[HSE06] Zn2Ni2NbTi, slab model of the (10-10) surface, thickness of about 15 Å, with substitution of the outermost Ni by Pd: density of states N(E) averaged over approximately EF ± 0.2 eV = 0.473 states/eV per atom
[WC] AlGa2Sr2 [C2/m], (010) surface plane, 6.9 Å thick film: density of states N(E) averaged over approximately EF ± 0.2 eV = 0.536 states/eV per atom
[PBEsol] V2Ti, slab model of the (10-10) surface, thickness of about 13 Å, with substitution of the outermost V by Zn: density of states N(E) averaged over approximately EF ± 0.2 eV = 1.527 states/eV per atom
[PBEsol] AgMg2Ca3 [P4/mmm], (110) surface plane, 7.9 Å thick film: density of states N(E) averaged over approximately EF ± 0.2 eV = 0.882 states/eV per atom
[PBEsol] Mg2Ca6O [Fm-3m]: density of states N(E) averaged over approximately EF ± 0.2 eV = 0.850 states/eV per atom
[HISS] L12 Pt3Cr, (311) surface plane, 4.7 Å thick film: density of states N(E) averaged over approximately EF ± 0.2 eV = 0.367 states/eV per atom, spin polarisation of the electronic states near the Fermi level = 25.61 %
[HLE17] Hf2Sb [I4/mmm], (001) surface plane, 4.7 Å thick film: density of states N(E) averaged over approximately EF ± 0.2 eV = 1.225 states/eV per atom
[vdW-DF2] Rh8Ti, slab model of the (110) surface, roughly 11 Å in thickness, a {100} face of the cubic parent, outermost rhodium substituted with ruthenium: density of states N(E) averaged over approximately EF ± 0.2 eV = 1.374 states/eV per atom
[r²SCAN] Ag2Mg5Ca [Immm], (010) surface plane, 4.3 Å thick film: density of states N(E) averaged over approximately EF ± 0.2 eV = 0.766 states/eV per atom
[PBEsol] InRuLa3, slab model of the (10-10) surface, approximately 13 Å thick, indexed in the ordered unit cell, with Sc on the outermost La sites: density of states N(E) averaged over approximately EF ± 0.2 eV = 0.858 states/eV per atom
[r²SCAN] LaPdZnGe2 [I-4m2]: density of states N(E) averaged over approximately EF ± 0.2 eV = 0.243 states/eV per atom
[TASK] AlFrGe [P4/nmm], (101) surface plane, 7.9 Å thick film: density of states N(E) averaged over approximately EF ± 0.2 eV = 0.151 states/eV per atom
[r²SCAN] GaCuLaCa, slab model of the (110) surface, thickness of about 10 Å, with substitution of the outermost Ca by Ba: density of states N(E) averaged over approximately EF ± 0.2 eV = 0.577 states/eV per atom
[r²SCAN] SnBiSe3 [P21/m]: density of states N(E) averaged over approximately EF ± 0.2 eV = 0.372 states/eV per atom
[HSE06] MnCaSb2 [P4/nmm] (remark: not the ground state): density of states N(E) averaged over approximately EF ± 0.2 eV = 0.325 states/eV per atom, spin polarisation of the electronic states near the Fermi level = 0.43 %, largest local spin magnetic moment μ_spin = 4.285 Bohr magnetons
[r²SCAN] CrPd3Au [C2/c], (001) surface, 4.5 Å film (remark: not the ground state): density of states N(E) averaged over approximately EF ± 0.2 eV = 0.907 states/eV per atom, spin polarisation of the electronic states near the Fermi level = 65.32 %, largest local spin magnetic moment μ_spin = 3.675 Bohr magnetons
[r2SCAN+rVV10] Zn5Ni2La [Immm], (010) surface plane, 3.6 Å thick film: density of states N(E) averaged over approximately EF ± 0.2 eV = 0.318 states/eV per atom
[MVS] AlFeMn [P4/nmm], (101) surface plane, 10.7 Å thick film: density of states N(E) averaged over approximately EF ± 0.2 eV = 0.766 states/eV per atom, spin polarisation of the electronic states near the Fermi level = -39.82 %, largest local spin magnetic moment μ_spin = 3.671 Bohr magnetons
[r2SCAN+rVV10] RuRh2NiAl4 [P4mm], (110) surface, 8.4 Å film: density of states N(E) averaged over approximately EF ± 0.2 eV = 0.403 states/eV per atom
[HISS] Mo2TaCN2 [P-6m2]: density of states N(E) averaged over approximately EF ± 0.2 eV = 0.248 states/eV per atom
[r2SCAN+D3(BJ)] In4La3Mg2 [C2/m]: density of states N(E) averaged over approximately EF ± 0.2 eV = 0.561 states/eV per atom
[PBEsol] InCu3Au2 [P-62m]: density of states N(E) averaged over approximately EF ± 0.2 eV = 0.343 states/eV per atom
[r²SCAN] Co7Ti2 [Fmmm], (001) surface plane, 17.4 Å thick film (remark: doubtful): density of states N(E) averaged over approximately EF ± 0.2 eV = 0.928 states/eV per atom, spin polarisation of the electronic states near the Fermi level = -47.25 %, largest local spin magnetic moment μ_spin = 1.903 Bohr magnetons
[r2SCAN+SOC] TaCaN2 [R-3m]: density of states N(E) averaged over approximately EF ± 0.2 eV = 0.324 states/eV per atom, average Fermi velocity = 5.853 10⁵ m/s
[HSE12s] ZrNbCAs [P-3m1]: density of states N(E) averaged over approximately EF ± 0.2 eV = 0.175 states/eV per atom
[PBEsol] V3Sc2O8 [C2/m], (100) surface plane, 5.0 Å thick film: density of states N(E) averaged over approximately EF ± 0.2 eV = 0.562 states/eV per atom, spin polarisation of the electronic states near the Fermi level = 92.39 %, largest local spin magnetic moment μ_spin = 1.224 Bohr magnetons
[LDA] Ti2Hf2Se7Te [Pm], 2D sheet, 2 layers thick: density of states N(E) averaged over approximately EF ± 0.2 eV = 0.270 states/eV per atom
[r²SCAN] InNi3 [Pm-3m]: density of states N(E) averaged over approximately EF ± 0.2 eV = 0.689 states/eV per atom, average Fermi velocity = 2.979 10⁵ m/s, spin polarisation of the electronic states near the Fermi level = -64.24 %, largest local spin magnetic moment μ_spin = 0.354 Bohr magnetons
[optPBE-vdW] Ag7Pd5 [C2/m], (100) surface plane, 6.4 Å thick film (remark: doubtful): density of states N(E) averaged over approximately EF ± 0.2 eV = 0.503 states/eV per atom
[r²SCAN] AlGa4La5 [P4/mmm], (101) surface plane, 14.6 Å thick film: density of states N(E) averaged over approximately EF ± 0.2 eV = 0.620 states/eV per atom
[PBEsol] Ag2Al [C2/c], (100) surface, 7.1 Å film: density of states N(E) averaged over approximately EF ± 0.2 eV = 0.286 states/eV per atom
[r2SCAN+SOC] Mo6Nb [R-3], (10-10) surface plane, 3.4 Å thick film: density of states N(E) averaged over approximately EF ± 0.2 eV = 1.219 states/eV per atom